Ba2O8IBr3 [C2] by SOGGA (remark: doubtful: it includes the strain energy of another functional's geometry) → mixing enthalpy with respect to Ccce BaO4Br2 and Ccce BaO4I2 1.251 meV per atom